With ωB97M-V/SMD//B3LYP-D4, we obtain for Zr–O bond cleavage by HF in the zirconium silicate cluster model Zr(OSiH3)2(OH)-OSiH3 in aqueous solution (3 additional explicit water molecules, 1 M etchant, pathway in which the metal first binds the incoming group) (remark: this method missed its lab check; includes the metal's uptake of water; the metal may hold too few waters; forms with a further bridge, which can be much lower, were left out) a ΔEel(separated reactants → product complex) of -117.4 kJ mol⁻¹.

Calculations on a free-standing (011) film of 8 cation layers cut from polar orthorhombic (Pca21) HfO2 (polar axis c, bare) with r2SCAN+rVV10 (remark: not checked against measurements) yield an energy of the parent bulk crystal relative to the bulk monoclinic (P21/c) phase of 44.8 meV per cation.

Calculations on vacancy-mediated migration of beryllium in ScAl in Pm-3m (replacing aluminum, with an aluminum-site vacancy as its partner) with optB86b-vdW on r2SCAN geometries (remark: not checked against measurements; the whole cell distorts, so it may depend on the cell's size; an upper bound; activation energies built on it missed their lab check) yield a migration energy for three-dimensional diffusion of 2.50 eV and a highest transition-state energy among the impurity hops, referenced to the ground-state impurity–vacancy complex of 2.37 eV.

Calculations on the band of the rock of CH3 bonded to Si (the highest in wavenumber of 3 such; 3 modes per cell) at the reacting site after the step O-H* + SiMe3(NMe2) → O-SiMe3* + HNMe2 on α-cristobalite SiO2(101) surface with 2.4 trimethylsiloxy and 2.4 OH groups per nm² (computational cell 1.6 nm² in area) with DFT-PBEsol (remark: not checked against measurements; one of several forms of this termination; the product may have lower forms) yield a surface-normal component of the infrared intensity per cell of 32 km/mol.

Calculations on a Zn atom (neighbours O at 1.91, 1.96, 1.98 and 2.18 Å; nearest metal Ga at 2.78 Å; 3.26 Å from the defect) at an O vacancy (charge +2; the missing O was bonded to 1 In, 1 Ga and 2 Zn; nearest metals Zn at 1.5 Å, Ga at 2.3 Å, In at 2.4 Å, Ga at 3.2 Å and Zn at 3.3 Å) in a-InGaZnO4 (low density, 5.53 g/cc) with LAK ΔSCF on r2SCAN geometries (remark: not checked against measurements; a learned potential made the glass; without the cell's charged background, about 0.2 eV higher per unit of positive charge) yield a Zn 2p core-level binding energy shift relative to the Zn average in the defect-free film of -0.22 eV.

Calculations on a single W atom adsorbed at the B step edge (triangular microfacet) of Ag(111) with DFT-PBEsol (remark: the same calculation in r2SCAN+rVV10 missed its lab check on metal adatoms; the adatom is metastable, as it's lower once it enters or rearranges the surface) yield an Ead at the lower side of the step edge (isolated-atom reference, negative = stable) of -3.822 eV.

Calculations on the first transition state in the aqueous cleavage of the Si-H bond of SiH-H on an edge of a ten-atom cage cut from silicon and capped with H, as on a (100) face (a cluster model of silicon) by water (helped by NH3) (3 further explicit waters, etchant at 1 mol/L, associative path; at this point: Si-O forms and H transfer) with B3LYP-D4/C-PCM yield a Si-H bond distance (bond to the leaving group) of 1.483 angstrom, an abs(ν_imag) of 156 cm⁻¹, an incipient Si–O bond length of 2.419 angstrom and a bond angle between the attacking and departing groups of 80 degrees.

Calculations on the reaction Al(C2H5)3Cl* + ZrCpCl2* → Zr(C2H5)CpCl2* + Al(C2H5)2Cl* on Al-terminated D023-ZrAl3(110) with harmonic transition-state theory on optB88-vdW//rev-vdW-DF2 (remark: the same calculation in rev-vdW-DF2 missed its lab check on barriers; a bond is so stretched that an adsorbate may be little more than its pieces; further bonds break past the saddle) yield a base-10 logarithm of the per-site reverse rate constant in s⁻¹ at 300 °C and unit coverages of 0.9.

With dielectric-dependent r2SCAN hybrid on r2SCAN geometries, we obtain for Ga-site Be impurity at the Lomer edge dislocation with As core in GaAs in F-43m (Burgers vector 1/2⟨110⟩, line along ⟨110⟩, glide plane (001), core structure: 5/7 ring, one defect per 16.0 Å of line) (remark: the same calculation in r2SCAN missed its lab check in Si; includes the potential of a charged line, which depends on the cell; the crystal between the cell's cores is strongly sheared) an Eb to the dislocation (q = -1, Eb > 0 attractive) of 0.58 eV.

Calculations on an O vacancy near the interface of amorphous SiO2 on one-layer MoS2 (a-SiO2 side, 7.3 Å from interface 2, site with 2 Si nearest neighbors) with HSE06+D3(BJ) (remark: one site in one model; a metastable level; not converged with the cell's size; this method missed its lab check; includes rebonding) yield a ΔQ = (Σ mi ΔR_i²)^½ between charge states +2 and +1 of 28.7 amu^½ Å.

With r2SCAN+rVV10, we obtain for the band of the Al-N stretch of NH2 bonded to Al (the higher in wavenumber of 2 such; one mode per cell) at the reacting site before the step N-H* + MoO2Cl2 → N-MoO2Cl* + HCl on AlN(10-10) fully covered with Al–NH2 and N–H groups (one adsorbate per top-layer Al or N) (computational cell 0.9 nm² in area) an average bond length for the stretching mode of 1.829 angstrom and an axial component of the bond's Cartesian interatomic force constant of 15.4 eV/Å².

Calculations on a Zr atom (bonded to 4 N, and to 2 O of the surface) of intact adsorbed Zr(NEtMe)4 on bare monoclinic ZrO2(-111) (coverage 0.75 per nm²) with HSE06 ΔSCF on r2SCAN+rVV10 geometries (remark: its lab check passed, but had no case like this; its calibration, in a metal, may not carry over; less sure for a transition metal in a compound) yield a BE(Zr 3d5/2) relative to E_vac of the surface prior to adsorption (single-line experimental calibration) of 185.66 eV.